EuGaGe (space group P63/mmc) by DFT (PBEsol) => average DOS within approximately ±0.4 eV of the Fermi level 2.085 states/eV per atom, spin polarisation in the vicinity of the Fermi level 85.86 %, highest spin moment of any atom 6.535 μB
inverse Heusler Mn2CoGe, -2.25% biaxial strain in the (001) plane by DFT (r2SCAN) (remark: doubtful: the run may have ended in a false, metastable or unconverged electronic or spin state) => volume per atom 13.1 Å³/atom
PdRu (space group P-3m1) by r2SCAN+SOC => volume per atom 14.2 Å³/atom
Y3NiAg2 (space group #123) by hybrid DFT (HSE06) => calculated band-gap energy 0.00 eV